DFT results

- monoclinic HfO2 (P21/c), interstitial Ta, net spin 1 μB at charge 0 and 0 μB at charge -1: HISS (remark: the host also self-traps holes; such values missed their lab check) vertical emission energy for recombination of a valence band hole with the defect in charge state -1 5.14 eV, vertical valence-band-to-defect transition energy, initial charge 0 6.45 eV
- HZO (HfZrO4) (Pc, #7), copper replacing hafnium, net spin 3 μB at charge +2 and 4 μB at charge +1, in a metastable form at charge +1: r2SCAN (remark: the same atoms are lower as another defect; one charge is never the lowest (negative U); a lower electronic state was found; one charge would lose its carrier to a band; such energies were too low in their lab check) vertical emission energy for recombination of a conduction band electron with the defect in charge state +2 2.90 eV
- wurtzite gallium nitride (P6_3mc, #186), gallium vacancy adjacent to tin replacing gallium, net spin 1 μB at charge -1 and 0 μB at charge -2: HISS (remark: such values missed their lab check) vertical emission energy for recombination of a conduction band electron with the defect in charge state -1 0.96 eV, vertical photoionisation energy for electron release from charge state -2 2.41 eV, vertical emission energy for recombination of a valence band hole with the defect in charge state -2 1.65 eV, vertical valence-band-to-defect transition energy, initial charge -1 3.10 eV
- α-quartz silica, arsenic replacing oxygen, net spin 0 μB at charge +1 and 1 μB at charge 0: DD-r2SCAN (remark: the spin is unsure; a lower electronic state was found; a lower state was found; such values missed their lab check) vertical emission energy for recombination of a conduction band electron with the defect in charge state +1 5.58 eV, vertical photoionisation energy for electron release from charge state 0 7.64 eV, vertical emission energy for recombination of a valence band hole with the defect in charge state 0 2.94 eV, vertical valence-band-to-defect transition energy, initial charge +1 5.00 eV
- zincblende SiGe (F-43m, #216), nitrogen replacing silicon, an ordered alloy, net spin 0 μB at charge +1 and 1 μB at charge 0: HSE06 (remark: such energies were too low in their lab check) vertical emission energy for recombination of a conduction band electron with the defect in charge state +1 0.53 eV, vertical photoionisation energy for electron release from charge state 0 0.60 eV, vertical emission energy for recombination of a valence band hole with the defect in charge state 0 0.49 eV, vertical valence-band-to-defect transition energy, initial charge +1 0.57 eV
- baddeleyite (zirconia), sulfur replacing oxygen, on the O site with 3 Zr neighbours at a mean 2.09 Å, net spin 0 μB at charge +6 and 1 μB at charge +5, in a metastable form at charge +6: HSE06 (remark: it has rearranged away from the named sites; one charge is never the lowest (negative U); an unsure charge correction; such energies were too low in their lab check) vertical emission energy for recombination of a conduction band electron with the defect in charge state +6 0.87 eV
- sapphire (alumina), iridium in an interstitial position, net spin 0 μB at charge +3 and 1 μB at charge +2, in a metastable form at charge +2: HSE06 (remark: the same atoms are lower as another defect; such energies were too low in their lab check) vertical emission energy for recombination of a conduction band electron with the defect in charge state +3 1.65 eV, vertical photoionisation energy for electron release from charge state +2 5.39 eV, vertical emission energy for recombination of a valence band hole with the defect in charge state +2 2.72 eV, vertical valence-band-to-defect transition energy, initial charge +3 6.47 eV
- diamond cubic Si (Fd-3m), B on Si's site next to Zn on Si's site, net spin 0 μB at charge -1 and 1 μB at charge -2: HISS (remark: the pair isn't bound at some charges; such values missed their lab check) vertical emission energy for recombination of a conduction band electron with the defect in charge state -1 0.06 eV, vertical photoionisation energy for electron release from charge state -2 0.70 eV, vertical emission energy for recombination of a valence band hole with the defect in charge state -2 0.72 eV, vertical valence-band-to-defect transition energy, initial charge -1 1.36 eV